First-principles data

Task: estimate the r2SCAN result for Ti4InGeN2 [P-6m2, #187].
Answer: shear modulus 92.1 GPa, Young's modulus 233 GPa, Poisson ratio 0.26, density 6.24 g/cm³, hydrostatic bulk modulus 163 GPa and universal anisotropy index 0.25

Task: estimate the r2SCAN result for Ag7TaS6 [Cm, #8].
Answer: mean Bader charge (Ag) 0.39 e, mean Bader charge (Ta) 2.03 e and mean Bader charge (S) -0.80 e

Q: What does HSE06 give for K2HfF6 [C2/c, #15]?
A: The calculated least direct gap is 8.89 eV, the calculated band gap with spin-orbit coupling is 8.79 eV and the calculated least direct gap with spin-orbit coupling is 8.89 eV.

Task: estimate the r2SCAN result for HfCu4Si2 [P42/mnm].
Answer: absorption of a small sphere in water (400 to 700 nm) 16 μm²/μm³ and absorption of a small sphere in water (700 to 1350 nm) 6.1 μm²/μm³

Task: estimate the r2SCAN result for BaCN2 [R-3m].
Answer: field gradient Vzz (N) 1.17 ×10²¹ V/m², field gradient's asymmetry (N) 0.00, quadrupole coupling size (N) 0.577 MHz and highest NQR line (N) 0.433 MHz

Q: What does r2SCAN give for Sr2PbHfO6 [P21/c, #14]?
A: The electrons per atom (filled shells, Pb 6s) is 0.9, the band centre from the valence band top (filled shells, Pb 6s) is -6.72 eV, the electrons per atom (filled shells, Pb 6p) is 0.9, the band centre from the valence band top (filled shells, Pb 6p) is -3.24 eV, the electrons per atom (filled shells, Hf 5d) is 1.8 and the band centre from the valence band top (filled shells, Hf 5d) is -2.48 eV.

Task: estimate the r2SCAN+rVV10 shifted to the HSE06 gap result for C14H16CuN2O6 [P21/c, #14].
Answer: refractive index at long wavelengths 1.67, electronic permittivity 2.77, refractive index at 589 nm 1.69, birefringence at long wavelengths 0.140, birefringence at 589 nm 0.149 and Abbe number 43

Task: estimate the r2SCAN result for Pu2Ni17 [P63/mmc, #194].
Answer: mean Bader charge (Pu) 1.40 e and mean Bader charge (Ni) -0.16 e

Q: What does r2SCAN give for ZrTa2Ga2 [P4/mbm]?
A: The energy of formation is -0.37 eV per atom.

Q: What does r2SCAN give for CaRhSn [P-62m, #189]?
A: The unscreened plasma energy of free electrons is 3.35 eV, the least unscreened plasma energy over polarisations is 2.45 eV, the lowest plasmon is 12.93 eV, the plasmonic quality −ε1/ε2 at 633 nm is 0.28, the sunlight absorbed by an opaque piece is 39 % and the daylight through a 10 nm film is 29 %.

Task: estimate the HSE06 result for Tl3Co2PaO6 [C2/m, #12].
Answer: sizes of the largest moments within atomic spheres (Co) 2.65 μB

Q: What does r2SCAN give for CdIn2S4 [Fd-3m, #227]?
A: The electrons per atom (filled shells, Cd 4d) is 10, the band centre from the valence band top (filled shells, Cd 4d) is -7.55 eV, the electrons per atom (filled shells, In 5s) is 0.9, the band centre from the valence band top (filled shells, In 5s) is -5.62 eV, the electrons per atom (filled shells, In 5p) is 1.5 and the electrons per atom (filled shells, S 3p) is 4.8.

Q: What does r2SCAN+rVV10 shifted to the HSE06 gap give for C14H10O4S2 [C2/c, #15]?
A: The refractive index at long wavelengths is 1.89, the electronic permittivity is 3.57, the refractive index at 589 nm is 1.96, the birefringence at long wavelengths is 0.285, the birefringence at 589 nm is 0.331 and the Abbe number is 15.

Q: What does r2SCAN give for SrCaPt2Zn2 [P-3m1, #164]?
A: The absorption of a small sphere in water (400 to 700 nm) is 20 μm²/μm³ and the absorption of a small sphere in water (700 to 1350 nm) is 10 μm²/μm³.

Task: estimate the r2SCAN+U result for CdNiPuO6 [C2/c, #15].
Answer: sizes of spin moments (with spin-orbit coupling, Ni) 0.99 μB, sizes of spin moments (with spin-orbit coupling, Pu) 1.13 μB and sizes of spin moments (with spin-orbit coupling, O) 0.10 μB

Task: estimate the r2SCAN+rVV10 result for kurnakovite (MgB3O3(OH)5·5H2O).
Answer: calculated band gap 5.73 eV